Simulation summary

DFT-PBEsol predicts that orthorhombic SnSi₂CGe₂ in Imm2 has an a of 3.621 angstrom, a lattice parameter b of 3.845 angstrom, a unit-cell parameter c of 16.48 angstrom, a theoretical density of 4.808 g/cc, an average nearest-neighbor distance ⟨dNN⟩ of 2.231 angstrom and a min. internuclear distance of 2.033 angstrom.